Computed values

According to r2SCAN+rVV10, the band of the umbrella of CH3 bonded to C (mixed with the C-C stretch of CH2 bonded to C and Ru; 4 modes per cell) at the reacting site after the step O-H* + Ru(EtCp)(dmpd) → O-Ru(dmpd)* + EtCpH (dmpd = 2,4-dimethylpentadienyl) on (101) surface of α-cristobalite SiO$_{2}$ with 4.9 Q³ silanols/nm² (1.6 nm² per periodic cell) (remark: such values missed their lab check in r2SCAN+rVV10; the product may have lower forms) has an intensity-weighted harmonic frequency ΣI_iω_i/ΣI_i of 1394 cm^-1 and a vibrational wavenumber in the harmonic approximation with hydrogen exchanged for deuterium of 1176 cm^-1.